First-principles data

Zn atom on the Ga site of a Ga dangling bond backed by three N, near the interface of SiO2 on the polar faces of GaN, 0.7 Å deep in GaN, interface 1, Ga-face (0001) GaN/SiO2
functional: r²SCAN
remark: one site in one model; not checked against measurements
passivation reaction energy (negative if exothermic) exchanging atoms with hcp Zn and α-Ga (Fermi level at mid-gap of GaN): 0.52 eV